Formula & Symmetry & Theory & Result \\
\hline
AgCd2InSe4 & I-42m & PBEsol & G_VRH 14.82 GPa; polycrystalline Young's modulus (Hill) 40.66 GPa; elastic stiffness c11 64.42 GPa; elastic stiffness c12 47.52 GPa; elastic stiffness c13 47.13 GPa; elastic stiffness c33 63.77 GPa \\
HfRh3B & Pm-3m & WC & G_VRH 111.5 GPa; polycrystalline Young's modulus (Hill) 290.5 GPa; elastic stiffness c11 439.7 GPa; elastic stiffness c12 148.1 GPa; elastic stiffness c44 93.11 GPa; ν_VRH 0.303 \\
MgRuIrSn & F-43m & MACE-MPA-0 (machine-learned potential) & G_VRH 77.33 GPa; polycrystalline Young's modulus (Hill) 201.6 GPa; elastic stiffness c11 252.8 GPa; elastic stiffness c12 129.7 GPa; elastic stiffness c44 90.08 GPa; ν_VRH 0.303 \\
MgZrS2 & P63/mmc & SOGGA11 & G_VRH 62.92 GPa; polycrystalline Young's modulus (Hill) 156.5 GPa; elastic stiffness c11 173.0 GPa; elastic stiffness c12 54.88 GPa; elastic stiffness c13 66.72 GPa \\